Computed values

With MACE-MPA-0 (machine-learned potential), we obtain for the (001) surface of InNbO4 (P2/c) (7.7 Å film) a surface energy of 1.11 J/m2. With HSE06, we obtain for YSc4Ir5 (P4/mmm) a calculated gap between filled and empty levels of 0.000 eV. Calculations on CoLaSr (Cmcm, #63) with r2SCAN yield a density of states within about 0.2 eV of the Fermi level of 1.066 states/eV per atom, a shear modulus (Hill average) of 6.38 GPa, a Young's modulus (Hill average) of 16.33 GPa, a Poisson's ratio (Hill average) of 0.279, a longitudinal speed of sound in a polycrystal of 2.109 km/s and a transverse speed of sound in a polycrystal of 1.167 km/s. With r2SCAN, we obtain for the (11-20) surface of TaRuGe (P-6m2) (8.5 Å film) a work function of 4.47 eV. Calculations on a 2D slab of ZrICl (C2/m, #12) (1-layer slab) with r²SCAN+D3(BJ) yield a calculated smallest direct gap of 0.832 eV. With MACE-MPA-0 (machine-learned potential), we obtain for Mg2Cu7Ca3 (R-3m, #166) a shear modulus (Hill average) of 22.16 GPa, a Young's modulus (Hill average) of 58.70 GPa, an elastic constant C11 of 89.88 GPa, an elastic constant C12 of 39.80 GPa, an elastic constant C13 of 34.82 GPa and an elastic constant C33 of 104.1 GPa. With HSE06+D3, we obtain for a sheet of Te2As2Se (R-3m) (3 layers) an electron affinity of 4.04 eV. With PBEsol+SOC, we obtain for a 2D slab of CrInS3 (Cmc21, #36) (1-layer slab) a largest spin moment on one atom of 2.902 μB and a largest orbital moment on one atom, in size of 0.022 μB. With HSE06, we obtain for the NbK3Se2Te2(110) surface (Fmm2, #42) (slab thickness = 16.2 Å) an electron affinity of 3.48 eV. With r2SCAN, we obtain for the neutral O self-interstitial in tavorite-type NiLiSO4F (32-atom host supercell, chemical potentials taken from the elemental phases) a formation energy of 2.57 eV. Calculations on the W8Ti(110) surface (I4/mmm, #139) (slab thickness = 13.4 Å) with PBEsol yield a density of states within about 0.2 eV of the Fermi level of 0.498 states/eV per atom. With r2SCAN, we obtain for the MoTaN(010) surface (Cm, #8) (slab thickness = 4.4 Å) a surface energy of 2.70 J/m2.